the gas-phase reaction HfBr4 → HfBr3 + Br; ωB97M(2)//PBE0-D3(BJ) (remark: not checked against measurements); BDE at 298 K: 437.1 kJ/mol
the gas-phase reaction HfCp2(NH2)2 → HfCp2(NH2) + NH2; CCSD(T)//PBE0-D3(BJ) (remark: not checked against measurements); BDE at 298 K: 363.1 kJ/mol
the gas-phase reaction SbMe2(SiH3) → SbMe2 + SiH3; ωB97M(2)//PBE0-D3(BJ); BDE at 298 K: 246.9 kJ/mol
gas-phase reaction WF5(NCO) → WF5 + NCO; CCSD(T)//PBE0-D3(BJ) (remark: not checked against measurements); BDE at 298 K: 358.5 kJ/mol